First-principles data

formula & space group & system & theory & remark & result \\
\hline
Bi2Sb2C3H6Te5Cl2 & P-1, #2 & - & rev-vdW-DF2 & - & net magnetization 0.00 μB/atom \\
MgHf2N3 & P-3m1, #164 & - & r²SCAN & - & width of the transparency window above the lowest plasmon 0.00 eV; hyperbolic window width ΔE 0.91 eV; CIELAB chroma 21; perceptual lightness L* 59; CIE a* 16; yellowness (b*) 14 \\
LiPaO3 & R-3c, #167 & - & r²SCAN & - & bulk modulus B 131 GPa \\
DyHS & P-6m2 & - & r2SCAN+rVV10 with independent particles and HSE06's gap & - & spread of the absorption onset energy E_onset between polarisations 1.05 eV; IPA optical dielectric constant 6.85; maximum theoretical power conversion efficiency (PCE) of a solar absorber layer 500 nm thick 3.1 %; α at λ = 589 nm 0.00 per μm \\
GdBiV2O8 & I-4m2, #119 & - & HSE & without scattering by spins & κ_lat (a axis, 300 K, HSE06 BTE) 2.01 W m⁻¹ K⁻¹; b-axis lattice thermal conductivity at 300 K (HSE06, phonon BTE) 2.01 W m⁻¹ K⁻¹; phonon thermal conductivity along c at 300 K from Boltzmann transport calculations with the HSE06 hybrid functional 3.19 W m⁻¹ K⁻¹; isotropic average of κ_l at 300 K in the absence of isotopic disorder (HSE06 Boltzmann transport calculation) 2.41 W m⁻¹ K⁻¹; κ_L along the highest-κ_L direction (BTE, HSE06, 300 K) 3.19 W m⁻¹ K⁻¹ \\
ordered Zr0.75Ti0.25O2(21-1) & P2_1, #4 & - & r2SCAN+rVV10 & - & surface energy 1.31 J m-2 \\
Ba10Ge7O3 & P-6m2 & - & r2SCAN, from the optical spectrum & - & plasma frequency of the Drude term 1.15 eV \\
RbCd7Tl3In3Sb13 & R3m, #160 & temperature: 300 & Boltzmann equation in r2SCAN+rVV10 & - & r2SCAN+vdW average phonon linewidth-to-frequency ratio at 300 K 11.1 % \\
Nb17V6Tc8O16 & P4mm, #99 & - & Meep, on r2SCAN & - & wire-grid extinction ratio (ER) at λ = 365 nm 34.8 dB; 365 nm transmittance as a wire-grid polarizer 66 % \\
Cu9Al3Sn & P-43m & - & r2SCAN, from the optical spectrum & - & plasma frequency of the Drude term 3.97 eV \\
ZnInGaAl2As4Se & R3m & temperature: 300 & Boltzmann equation in PET-MAD, on a structure that the potential relaxed and DFT didn't & - & fractional contribution of the wave-like channel to κ_ph at T = 300 K from the BTE using a machine-learning potential (MLP) 0.90 %; four-phonon scattering rate normalized to the total rate for heat-carrying phonons at 300 K (BTE with MLP force constants) 13.2 %; cutoff MFP giving half of the total lattice thermal conductivity at 300 K by the BTE with a machine-learned force field 92.3 nm; a-axis lattice thermal conductivity at 300 K (BTE, machine-learned potential) 16.51 W m⁻¹ K⁻¹; lattice contribution to the thermal conductivity along b at 300 K (Boltzmann transport, ML interatomic potential) 16.51 W m⁻¹ K⁻¹; lattice thermal conductivity along the c axis at 300 K (BTE, MLIP) 8.46 W m⁻¹ K⁻¹ \\
Pb2BiIn3S8 & C2/m, #12 & - & r²SCAN & - & static dielectric constant 63.5 \\
Li5AgIn4Al2Te12 & I-4, #82 & - & HSE & - & computed E_g (direct) 2.27 eV \\
NbNOF6 & P-1, #2 & - & r2SCAN+rVV10 & - & formation energy per atom -2.48 eV atom⁻¹ \\
ordered Cs0.5Li0.5GaSCl2 & P3_1, #144 & - & HSE & - & V/N 28.2 Å3/atom \\
Zr2CN & P63/mmc & - & r²SCAN & - & ratio of the second-largest to the largest principal plasma energy 1; solar absorptance of a flat surface 53 %; visible light transmittance of a film 10 nm thick 41 %; −Re(ε)/Im(ε) at a wavelength of 633 nm 0.00; R(633 nm) 39 %; absolute reflectance anisotropy between polarizations at 633 nm 15 points \\
CsZnIn2P3 & Ama2, #40 & - & HSE & - & computed electronic band gap 1.25 eV \\
LaYSbTe & R3m, #160 & - & r2SCAN+rVV10 & - & formation energy per atom -1.62 eV atom⁻¹ \\
NaCaI3 & R3c, #161 & - & G0W0 with spin-orbit coupling & - & computed electronic band gap 6.02 eV \\
Na2BeSe2 & P-4m2, #115 & - & r²SCAN & - & ρ 3.58 g/cm3; energy relative to competing phases 127 meV atom⁻¹; E_coh per atom 3.23 eV atom⁻¹ \\
Ba4In6O13 & Iba2 & - & HSE & - & computed electronic band gap 1.76 eV \\
Sc4O4Se3 & Amm2, #38 & - & r²SCAN & - & V/N 15.3 Å3/atom \\
HgZn2Se3 & I-4m2, #119 & - & r2SCAN+rVV10 & - & bulk modulus B 63 GPa \\
NaCuSi(111) & Pnma, #62 & - & r²SCAN & - & surface energy 0.62 J m-2 \\